Within r2SCAN, an In atom (bonded to 5 O; to 6 O without the defect; 2.47 Å from the defect) at an O vacancy (charge +2; the missing O was bonded to 2 In and 1 Ga; nearest metals In at 2.5 Å, Ga at 3.0 Å, In at 3.0 Å, Zn at 3.1 Å and In at 3.3 Å) in amorphous InGaZnO4 of low density (5.53 g/cm³) (remark: such values missed their lab check, which had only other elements; a learned potential made the glass) is found to have a ¹¹⁵In NQCC (C_Q) of 247 MHz and a quadrupole asymmetry parameter η of 0.23.